Formula	Space group	System	Theory	Result	measured
HgZn2O3	Cc	-	r2SCAN+rVV10	ρ 8.00 g cm⁻³; decomposition energy ΔEd (compound minus competing phases) 22 meV/atom; cohesive energy Ec 3.35 eV/atom	-
In2Ge3N4	P-1, #2	-	r²SCAN	ρ 5.74 g cm⁻³; decomposition energy ΔEd (compound minus competing phases) 120 meV/atom; cohesive energy Ec 3.96 eV/atom; total density of states (TDOS) at EF 0.02 per eV per atom	-
Li2Se (lithium selenide)	Pnma, #62	-	r²SCAN	ρ 3.07 g cm⁻³; decomposition energy ΔEd (compound minus competing phases) 55 meV/atom; cohesive energy Ec 3.27 eV/atom	Li2Se (Fm-3m): cohesive energy 224 kcal/mol (298 K); Li2Se (fluorite, Fm-3m): density 2.83 g/cm³ (X-ray)
NiCuSi2 (nickel copper silicide)	P42/nmc, #137	-	r²SCAN	ρ 5.90 g cm⁻³; decomposition energy ΔEd (compound minus competing phases) 14 meV/atom; cohesive energy Ec 4.74 eV/atom; total density of states (TDOS) at EF 0.21 per eV per atom	-
CeNi	Fd-3m	no spin	r²SCAN	ρ 9.94 g cm⁻³; cohesive energy Ec 4.70 eV/atom	-
Cs3TlI4 (cesium thallium iodide)	R-3m, #166	-	r²SCAN	ρ 4.21 g cm⁻³; decomposition energy ΔEd (compound minus competing phases) 12 meV/atom; cohesive energy Ec 2.66 eV/atom	-
TiC8 (titanium carbide)	P6/mmm, #191	-	r²SCAN	ρ 2.97 g cm⁻³; decomposition energy ΔEd (compound minus competing phases) 343 meV/atom; cohesive energy Ec 7.16 eV/atom; total density of states (TDOS) at EF 0.18 per eV per atom	-
intermetallic Ir2TaGa	I4/mmm, #139	-	GGA-PBEsol	ρ 17.80 g cm⁻³; decomposition energy ΔEd (compound minus competing phases) 23 meV/atom; total density of states (TDOS) at EF 0.23 per eV per atom	-
ScV2O6 (scandium vanadium oxide)	Cm, #8	-	r2SCAN+U+rVV10	ρ 3.49 g cm⁻³; decomposition energy ΔEd (compound minus competing phases) 75 meV/atom	-
ZrV2O6 (zirconium vanadium oxide)	C2/m, #12	-	r2SCAN+U	ρ 4.94 g cm⁻³; decomposition energy ΔEd (compound minus competing phases) 46 meV/atom	-
TiSn3Sb5	Pma2	-	r2SCAN+rVV10	ρ 7.00 g cm⁻³; decomposition energy ΔEd (compound minus competing phases) 59 meV/atom; cohesive energy Ec 3.36 eV/atom; total density of states (TDOS) at EF 0.34 per eV per atom	-
intermetallic Cr6Ru	Cmmm, #65	-	r²SCAN	ρ 7.51 g cm⁻³; decomposition energy ΔEd (compound minus competing phases) 51 meV/atom; cohesive energy Ec 3.84 eV/atom; total density of states (TDOS) at EF 0.36 per eV per atom	-